Calculated properties

Calculations on the Ba_Hf defect in monoclinic hafnia (space group No. 14) (charge -1, spin 1/2, about C1 symmetry, nucleus: Hf with 7 O at 1.98 to 2.33 Å, 2.28 Å from the atom with the most spin) with r2SCAN on HSE06 geometries (remark: this charge is never the stable one) yield a site spin magnetisation (Voronoi-cell integration) of -0.011 electrons.

Calculations on N_C-B_C in 3C-silicon carbide (space group No. 216) (3C polytype, charge +1, spin 1/2, about Cs symmetry, nucleus: Si with 2 C at 1.87 Å, 1 B at 1.91 Å and 1 N at 1.92 Å, 1.91 Å from the atom with the most spin) with HSE06 yield a site spin magnetisation (Voronoi-cell integration) of 0.001 electrons, an atomic s spin population ρs (PAW sphere) of -0.003 electrons, a l = 1 component of the spin population in the atom's PAW sphere of -0.006 electrons and a Nd↑ − Nd↓ in the atom's PAW sphere of 0.006 electrons.

With r2SCAN on HSE06 geometries, we obtain for H_i-Sr_La in A-lanthana (charge -1, spin 1/2, about Cs symmetry, nucleus: La with 7 O at 2.32 to 2.77 Å, 4.78 Å from the atom with the most spin, mean of 2 alike) (remark: this charge is never the stable one) a site spin magnetisation (Voronoi-cell integration) of 0.005 electrons.

With DD-PBE0 on HSE06 geometries, we obtain for La_Al-C_Al in α-aluminum oxide (charge -2, spin 1/2, about C1 symmetry, nucleus: La with 10 O at 2.13 to 3.09 Å and 1 C at 2.78 Å, part of the defect, 2.78 Å from the atom with the most spin) a site spin magnetisation (Voronoi-cell integration) of 0.006 electrons.

With r2SCAN on HSE06 geometries, we obtain for the Tc_Si defect in zincblende Si0.5Ge0.5 (an ordered alloy, charge 0, spin 1/2, about D2d symmetry, nucleus: Si with 4 Ge at 2.40 to 2.41 Å, 3.93 Å from the atom with the most spin, mean of 4 alike) a site spin magnetisation (Voronoi-cell integration) of 0.022 electrons.

Calculations on Cd_In-C_P in zincblende indium phosphide (space group No. 216) (charge -1, spin 1/2, about C3v symmetry, nucleus: P with 4 In at 2.55 to 2.61 Å, 3.93 Å from the atom with the most spin, mean of 3 alike) with HSE06 yield a site spin magnetisation (Voronoi-cell integration) of 0.039 electrons, an atomic s spin population ρs (PAW sphere) of 0.002 electrons and a l = 1 component of the spin population in the atom's PAW sphere of 0.023 electrons.

Calculations on Se_Si-N_Si in diamond cubic silicon (space group No. 227) (charge 0, spin 1/2, about C3v symmetry, nucleus: Si with 1 N at 1.83 Å and 3 Si at 2.36 to 2.43 Å, 4.62 Å from the atom with the most spin, mean of 3 alike) with DD-PBE0 on HSE06 geometries (remark: the cell is far too small for this state; sensitive to the k-mesh) yield a site spin magnetisation (Voronoi-cell integration) of 0.021 electrons.

With HSE06, we obtain for the Nb_Zr defect in baddeleyite (zirconium dioxide) (charge 0, spin 1/2, about C1 symmetry, nucleus: Zr with 7 O at 2.04 to 2.28 Å, 3.32 Å from the atom with the most spin) a site spin magnetisation (Voronoi-cell integration) of 0.001 electrons and an atomic s spin population ρs (PAW sphere) of 0.001 electrons.

With r2SCAN on HSE06 geometries, we obtain for Mg on C's site next to N on C's site in C (space group Fd-3m) (charge +1, spin 1, about C3v symmetry, nucleus: C with 4 C at 1.52 to 1.55 Å, 2.32 Å from the atom with the most spin, mean of 6 alike) a site spin magnetisation (Voronoi-cell integration) of 0.037 electrons.

With DD-PBE0 on HSE06 geometries, we obtain for Si_Hf-Si_Hf in hafnon (hafnium silicate) (charge -1, spin 1/2, about C1 symmetry, nucleus: Si with 4 O at 1.60 to 1.68 Å, part of the defect, 2.89 Å from the atom with the most spin) (remark: this charge is never the stable one) a site spin magnetisation (Voronoi-cell integration) of 0.034 electrons.

With PBEsol on HSE06 geometries, we obtain for Hf on In's site next to Li on Zn's site in InGaZnO4 (space group P2/m) (Ga and Zn ordered in rows, charge +1, spin 1/2, on the In site with 6 O at a mean 2.19 Å, about C1 symmetry, nucleus: Hf with 7 O at 2.05 to 2.36 Å, part of the defect, 4.34 Å from the atom with the most spin) a site spin magnetisation (Voronoi-cell integration) of -0.001 electrons.

With HSE06, we obtain for the Co_Hf defect in ordered Hf0.5Zr0.5O2 (space group No. 7) (polar orthorhombic phase, Hf and Zr in alternate (001) planes, charge -1, spin 2, about C1 symmetry, nucleus: Zr with 7 O at 2.00 to 2.29 Å, 3.54 Å from the atom with the most spin) a site spin magnetisation (Voronoi-cell integration) of 0.005 electrons, an atomic s spin population ρs (PAW sphere) of 0.001 electrons, a l = 1 component of the spin population in the atom's PAW sphere of 0.001 electrons and a Nd↑ − Nd↓ in the atom's PAW sphere of 0.003 electrons.

With HSE06, we obtain for the W_Ge defect in α-germanium (at the measured lattice, charge -1, spin 1/2, about D2d symmetry, nucleus: Ge with 4 Ge at 2.45 Å, 6.17 Å from the atom with the most spin, mean of 4 alike) a site spin magnetisation (Voronoi-cell integration) of 0.004 electrons and a l = 1 component of the spin population in the atom's PAW sphere of 0.002 electrons.

With DD-PBE0 on HSE06 geometries, we obtain for Ti_Al-Li_Al in wurtzite aluminum nitride (charge 0, spin 1/2, about Cs symmetry, nucleus: Ti with 4 N at 1.84 to 1.93 Å, part of the defect, 4.97 Å from the atom with the most spin) a site spin magnetisation (Voronoi-cell integration) of 0.002 electrons.